DFT results

tetragonal Sr₂Ca₂In₂N (I4₁/amd), neutral V_N, in the nitrogen-rich limit by r2SCAN meta-GGA -> energy of formation 2.73 eV
triclinic Ag₂Te₄O₁₁ (P-1) by derived from a search for surface states (r2SCAN) -> bulk bandgap retention at the surface with a semilocal functional 98 %